Computed values

According to r²SCAN+rVV10, the (110) surface of MgSnN2 (space group Pna21) has a surface energy of 1.9 J/m². At the r²SCAN+rVV10 level, cubic In₈BiAs₇ (331) (space group No. 216) shows a surface energy of 0.8 J/m². At the r2SCAN level, the (-311) surface of Gd3Y13O24 (space group P1) shows a surface energy of 1.1 J/m². At the r2SCAN level, the (10-14) surface of Y2Co15Ga2 (space group R-3m) shows a surface energy of 2.1 J/m². According to PBEsol, cubic Ta₃Cr₃N (311) (space group No. 227) (NM calculation) has a surface energy of 3.4 J/m². According to r2SCAN, hexagonal ZrBi (101̄1) (space group No. 194) has a surface energy of 0.8 J/m². According to r2SCAN, hexagonal Y₃Tl (101̄0) (space group No. 194) has a surface energy of 1.0 J/m². At the r2SCAN level, a (112)-oriented surface of scheelite-type potassium tetraoxoruthenate(VII) shows a surface energy of 0.2 J/m². According to r2SCAN, a (013)-oriented surface of orthorhombic BaTa₂O₆ (barium metatantalate) (space group No. 26) has a surface energy of 1.1 J/m². At the r2SCAN level, the (112) surface of TaNb2Pd (space group Cmmm) shows a surface energy of 2.3 J/m². According to r²SCAN+rVV10, trigonal Bi₄SnS₇ (101̄2) (space group No. 164) (remark: perhaps lowered by a distortion) has a surface energy of 0.4 J/m². According to r2SCAN, orthorhombic Sc₄Ni₃Ir (111) (space group No. 47) (NM calculation) has a surface energy of 1.7 J/m².